optB88-vdW predicts that super-tetragonal BiFeO3 (uniaxial [100] strain of +1.5%) has a largest atomic spin magnetic moment of 3.679 μB. In the lab, unstrained BiFeO3 (perovskite, R3c) shows an ordered moment of 3.7 μB (for Fe, neutron diffraction).